LDA run on CaZnO2 [P-4m2, tetragonal] finished: ρ = 4.178 g/cc, mean NN distance = 2.049 Å, unit-cell parameter a = 3.456 Å, length of lattice vector c = 9.149 Å, average Ca-site bond length (4 nearest neighbors) = 2.194 Å
PBEsol run on SrFe2TiO6 [R32, rhombohedral] (remark: not the ground state) finished: ρ = 5.484 g/cc, mean NN distance = 1.914 Å, unit-cell parameter a = 5.256 Å, length of lattice vector c = 13.03 Å, average Fe-site bond length (6 nearest neighbors) = 1.949 Å
PBE run on TaNbN2 [Imm2] finished: ρ = 11.46 g/cc, mean NN distance = 2.225 Å, unit-cell parameter a = 2.911 Å, length of lattice vector b = 2.914 Å, length of lattice vector c = 10.31 Å, average N-site bond length (6 nearest neighbors) = 2.239 Å
r²SCAN+rVV10 run on NbMoTe4 [Cm, monoclinic] finished: ρ = 7.421 g/cc, mean NN distance = 2.738 Å, unit-cell parameter a = 13.86 Å, length of lattice vector b = 3.637 Å, length of lattice vector c = 6.282 Å, conventional unit cell angle β = 98.76 °
PBE run on HfTa [R-3m, rhombohedral] finished: ρ = 14.94 g/cc, mean NN distance = 2.957 Å, unit-cell parameter a = 9.653 Å, length of lattice vector c = 5.941 Å
PBEsol run on CoIrGeSi [Pmn21, orthorhombic] finished: ρ = 10.88 g/cc, mean NN distance = 2.342 Å, unit-cell parameter a = 3.140 Å, length of lattice vector b = 5.480 Å, length of lattice vector c = 6.239 Å, average Ir-site bond length (10 nearest neighbors) = 2.618 Å
r²SCAN+D3(BJ) run on PI3 [R-3] finished: ρ = 4.316 g/cc, mean NN distance = 2.490 Å, unit-cell parameter a = 7.113 Å, length of lattice vector c = 21.68 Å, average P-site bond length (6 nearest neighbors) = 3.027 Å; vs measured: PI3 (phase not stated): density 4.385 g/cm³ (78 K)
PBEsol run on Fe3C2Ge [P63/mmc, hexagonal] finished: ρ = 7.614 g/cc, mean NN distance = 2.010 Å, unit-cell parameter a = 2.938 Å, length of lattice vector c = 15.41 Å, Fe-site bond distance averaged over the first neighbor shell = 1.961 Å
PBEsol run on NaBaCeAsO6 [F-43m], -1.5% biaxial strain in the (001) plane finished: ρ = 5.951 g/cc, mean NN distance = 2.076 Å, distance from barium to the closest atom in its first coordination shell = 2.837 Å, largest Ba–ligand distance in the first coordination shell = 2.871 Å, (001) out-of-plane strain = 0.879 %
r²SCAN run on InGaAs2 [R-3m, rhombohedral] finished: ρ = 6.642 g/cc, mean NN distance = 2.717 Å, unit-cell parameter a = 3.894 Å, length of lattice vector c = 19.09 Å, average As-site bond length (6 nearest neighbors) = 2.757 Å
r²SCAN run on Al2O2Te [I4/mmm, tetragonal] finished: ρ = 5.142 g/cc, mean NN distance = 2.176 Å, unit-cell parameter a = 3.481 Å, length of lattice vector c = 11.38 Å, average Al-site bond length (4 nearest neighbors) = 1.922 Å
r²SCAN run on L12 hafnium trialuminide [Pm-3m, cubic] finished: ρ = 6.442 g/cc, mean NN distance = 2.870 Å, unit-cell parameter a = 4.059 Å, average Al-site bond length (12 nearest neighbors) = 2.870 Å; vs measured: HfAl3 (I4/mmm): density 6.31 g/cm³ (X-ray)
PBE+D3(BJ) run on zinc blende ZnSe finished: ρ = 5.290 g/cc, mean NN distance = 2.450 Å, unit-cell parameter a = 5.659 Å, shortest interatomic distance involving Zn = 2.450 Å; vs measured: density 5.263 g/cm³, a = 5.668 Å (300 K)
PBEsol run on Au2Nb3S6Te [P-62m, hexagonal] finished: ρ = 7.414 g/cc, unit-cell parameter a = 5.659 Å, length of lattice vector c = 8.018 Å
PBE run on cubic cesium cadmium chloride [Pm-3m, cubic], biaxial ε_∥ = +1.5%, (001) plane finished: ρ = 3.794 g/cc, mean NN distance = 2.890 Å, distance from chlorine to the closest atom in its first coordination shell = 2.635 Å, largest Cl–ligand distance in the first coordination shell = 2.702 Å, (001) out-of-plane strain = -1.032 %; vs measured: unstrained CsCdCl3 (P63/mmc): density 3.96 g/cm³ (single crystal, measured density)
PBEsol run on NbCo2Al [P4/mmm, tetragonal] finished: ρ = 7.716 g/cc, mean NN distance = 2.552 Å, unit-cell parameter a = 4.200 Å, length of lattice vector c = 2.900 Å, average Nb-site bond length (8 nearest neighbors) = 2.552 Å
r²SCAN run on Cu5ZnO6 [Amm2, orthorhombic] finished: ρ = 6.236 g/cc, mean NN distance = 1.956 Å, unit-cell parameter a = 3.954 Å, length of lattice vector b = 3.803 Å, length of lattice vector c = 16.96 Å, average Cu-site bond length (5 nearest neighbors) = 2.052 Å
PBEsol run on ZrV2N3 [P-3m1] finished: ρ = 6.820 g/cc, mean NN distance = 2.095 Å, unit-cell parameter a = 3.014 Å, length of lattice vector c = 7.279 Å, average V-site bond length (6 nearest neighbors) = 2.072 Å
PBEsol run on Sr2ScReO6 [Fm-3m, cubic], biaxial ε_∥ = +0.75%, (001) plane finished: ρ = 6.513 g/cc, mean NN distance = 2.125 Å, distance from oxygen to the closest atom in its first coordination shell = 1.927 Å, largest O–ligand distance in the first coordination shell = 2.072 Å, (001) out-of-plane strain = -0.364 %
PBEsol run on B1 aluminum nitride finished: ρ = 4.118 g/cc, mean NN distance = 2.022 Å, unit-cell parameter a = 4.044 Å, shortest interatomic distance involving Al = 2.022 Å; vs measured: a = 4.045 Å (rock-salt (B1), X-ray powder diffraction); AlN (P63mc): density 3.255 g/cm³ (ceramic, 98-99.8% purity)
PBE run on La2MoAl8 [P4/mmm] finished: ρ = 4.199 g/cc, mean NN distance = 2.895 Å, unit-cell parameter a = 4.437 Å, length of lattice vector c = 11.85 Å, average Mo-site bond length (8 nearest neighbors) = 2.624 Å
PBEsol run on Cu2ClBr [Amm2, orthorhombic] finished: ρ = 5.891 g/cc, mean NN distance = 2.507 Å, unit-cell parameter a = 3.457 Å, length of lattice vector b = 3.505 Å, length of lattice vector c = 11.28 Å, Cu-site bond distance averaged over the first neighbor shell = 2.603 Å
PBEsol run on BaPbZr2O6 [P4/mmm, tetragonal] finished: ρ = 7.148 g/cc, mean NN distance = 2.256 Å, unit-cell parameter a = 5.892 Å, length of lattice vector c = 4.169 Å, average Pb-site bond length (12 nearest neighbors) = 2.948 Å
PBEsol run on Sn3SSeTe [I4mm] finished: ρ = 6.016 g/cc, mean NN distance = 2.847 Å, unit-cell parameter a = 4.259 Å, length of lattice vector c = 18.10 Å, average Sn-site bond length (6 nearest neighbors) = 3.019 Å